First-principles data

Calculations on the reactant-complex minimum on the gas-phase potential energy surface for the addition MoO2Cl2 + HCOOH → MoO(HCOO)(OH)Cl2 (spin singlet) with r2SCAN-D4//ωB97X-D3(BJ) (remark: not checked against measurements) yield a ΔH(298 K) relative to separated reactants of -49.3 kJ/mol.
Calculations on water-induced Si–Cl bond scission in the Si(SiH3)3–Cl cluster model of post-halogen-etch Si in aqueous media (1 further explicit water, in pure water, direct path with no adduct) with ωB97M-V/C-PCM//B3LYP-D4 (remark: this method missed its lab check) yield a Gibbs free energy of association of the separated reactants into the reactant complex at 25 °C of 18.8 kJ/mol and a ΔG(separated reactants → product complex) at 25 °C of 30.9 kJ/mol.
With HSE06 hybrid DFT, we obtain for the arsenic vacancy (V_As) close to the interface of gallium-terminated GaAs(001) with HfO2 (site 7.6 Å inside GaAs from interface 1, where the upper (001) face of GaAs, terminated by cations, meets HfO2, with 4 Ga nearest neighbours) (remark: one site in one model; a metastable level; this method missed its lab check) a thermodynamic charge transition level ε(+1/0) referenced to the GaAs valence band maximum of 0.67 eV, a conduction band minimum of GaAs minus the (+1/0) charge transition level of 0.58 eV, a thermodynamic transition level ε(+1/0) relative to the valence band maximum of amorphous HfO2 of 2.82 eV, a (+1/0) charge transition level below the CBM of amorphous HfO2 of 2.74 eV, a thermodynamic charge transition level ε(0/-1) referenced to the GaAs valence band maximum of 0.53 eV and a conduction band minimum of GaAs minus the (0/-1) charge transition level of 0.72 eV.
Calculations on carbon-site sulfur in 4H-SiC (4H polytype, charge +1, spin 1/2, on the hexagonal site of C, about Cs symmetry, nucleus: Si with 4 C at 1.87 to 1.89 Å, 3.12 Å from the atom with the most spin, mean of 2 alike) with HSE06 hybrid DFT (remark: rough, as it's sensitive to the k-mesh; the isotropic part lacks core polarization) yield an isotropic hyperfine interaction with the ²⁹Si nucleus of -20.0 MHz and a ²⁹Si dipolar hyperfine coupling T (A∥ = a_iso + 2T) of -1.37 MHz.
With r2SCAN meta-GGA, we obtain for O_i in a-In-Zn-O (In:Zn = 1:3) (charge -2, as an oxide ion, with O bonded to Zn at 1.98 Å, Zn at 1.99 Å, Zn at 2.03 Å, In at 2.18 Å) (remark: a learned potential made the glass) a harmonic frequency of the defect's highest localized mode with the host clamped of 498 cm^-1 and a q_Bader of that O of -1.29 e.
Calculations on an O atom (bonded to 2 In and 2 Zn; 3.10 Å from the defect) at an O vacancy (charge 0; the missing O was bonded to 1 In, 1 Ga and 1 Zn; nearest metals In at 1.3 Å, Ga at 1.7 Å, Zn at 3.2 Å, In at 3.4 Å and Zn at 3.5 Å) in amorphous In-Ga-Zn oxide (In:Ga:Zn = 1:2:1) with r2SCAN meta-GGA (remark: such values missed their lab check; a learned potential made the glass; includes a lasting rearrangement of the glass) yield a ¹⁷O quadrupole coupling C_Q (eQV_zz/h) of 1.88 MHz and a quadrupolar asymmetry of 0.14.
Calculations on interstitial Zr in the core of the full 60° dislocation of cubic Si in Fd-3m (Burgers vector 1/2⟨110⟩, line along ⟨110⟩, glide plane (111), core structure: glide set, with a 5/7 ring and its core atoms paired along the line, one defect per 15.4 Å of line) with HSE06 on r2SCAN geometries (remark: the same calculation in r2SCAN missed its lab check) yield a dislocation binding energy of the defect with charge +1, positive if attractive of 1.42 eV and a dislocation binding energy of the defect with charge 0, positive if attractive of 1.78 eV.
With DD-r2SCAN, we obtain for the complex formed by zirconium-site silicon and zirconium-site germanium in m-ZrO2 (most stable configuration of each charge state) (remark: the supercell may bias an open shell's anisotropy; not checked against measurements) a lowest eigenvalue of the elastic dipole tensor in charge state +1, with the Fermi level at the VBM (positive for lattice expansion) of -13.5 eV, an elastic dipole P_mid (intermediate eigenvalue, positive for outward expansion of the crystal), charge +1, EF = VBM of -9.2 eV and a highest principal component of the elastic dipole tensor, P_max (charge state +1, Fermi level at the valence band maximum, positive for expansion of the host) of 1.8 eV.